Calculated properties

| Compound | Symmetry | Case | Method | Remark | Result |
|---|---|---|---|---|---|
| Ni5PTe2 | I4/mmm | - | r²SCAN+rVV10 | without LO-TO splitting | highest-frequency Γ mode without LO–TO splitting 322 cm-1 |
| Cd₃Pt₄Cu | I4/mmm, no. 139 | - | r²SCAN | - | DOS near EF (about ±0.2 eV) 0.286 states/eV per atom |
| Cd₂Zn₂STe₃ | Pmm2, no. 25 | - | GGA-PBEsol | - | hole effective mass mh* harmonically averaged over directions 0.168 m0; G_Hill 18.95 GPa; Young's modulus E in the Hill approximation 50.46 GPa; isotropic Poisson ratio (VRH) 0.332; vL (polycrystal) 3.657 km s⁻¹ |
| BaSr₂SnN | P4/mmm, no. 123 | - | LAK | - | DOS near EF (about ±0.2 eV) 1.028 states/eV per atom |
| Hf₂CuAl | Amm2, no. 38 | - | HSE | - | calculated electronic band gap 0.0 eV |
| Cs₂RbAsF₆ | Fm3̄m, no. 225 | uniaxial [110] strain of +1.6% | GGA-PBEsol | - | calculated electronic band gap 4.4 eV |
| Hf3TaPd2Si4 | Cm | - | MACE-MPA-0 (machine-learned potential) | - | K0 181 GPa |
| Mg₂TiGeO₆ | R3, no. 146 | - | TASK | - | hole effective mass mh* harmonically averaged over directions 1.621 m0 |
| InGa₂AlSb₃As | P1, no. 1 | - | GGA-PBEsol | - | G_Hill 29.39 GPa; Young's modulus E in the Hill approximation 74.48 GPa; maximum phonon frequency at Γ (simulation cell) 318.9 cm-1; ΔH_mix relative to In₃AlSb₃As (Cm) and Ga₃AlSb₃As (Cm) 4.675 meV atom⁻¹; isotropic Poisson ratio (VRH) 0.267; Vickers hardness HV from an empirical formula 4.438 GPa |
| Ta₃ZrVN₅ | P3m1, no. 156 | - | r²SCAN-L | - | cell volume per atom 11 Å^3/atom |
| Zr₂Pt₂S₂Te₃Se₃ | Cm, no. 8 | - | r²SCAN+D3(BJ) | - | mean separation ⟨d⟩ between selenium and its 3 closest neighbors 2.619 Å; mean separation ⟨d⟩ between tellurium and its 3 closest neighbors 2.900 Å |
| Ga₂NAs | R3m, no. 160 | at a pressure of 6 GPa | GGA-PBEsol | - | calculated electronic band gap 0.0 eV |